Computed values

compound, symmetry, functional, E_f [eV per atom]
rhombohedral Bi2Hf2N, "R-3m, No. 166", vdW-DF-cx, -0.81
Tl31Cu(P2O7)8, P3, r2SCAN, -1.77
cubic In2MgRh, "Fm-3m, No. 225", r2SCAN+rVV10, -0.26
orthorhombic InO4W, "Cmmm, No. 65", r2SCAN+U, -2.08
orthorhombic Na2NbO4Ta, "Pmma, No. 51", r2SCAN+rVV10, -2.51
cubic HPbPd3, "Pm-3m, No. 221", r2SCAN, -0.23
monoclinic C4CoLa3, "C2/m, No. 12", r2SCAN+rVV10, -0.33
triclinic Ag15AuB16O32, "P1, No. 1", r2SCANh, -1.64
tetragonal AlHf2Pt2Sb, "P-4m2, No. 115", r2SCAN, -1.10
trigonal Ba3Ga3O14Si2V, "P321, No. 150", PBEsol, -2.62
rhombohedral Al4N5Sc, "R3m, No. 160", r2SCAN, -1.65
BaZnAl4Si2, R3m, r2SCAN, -0.10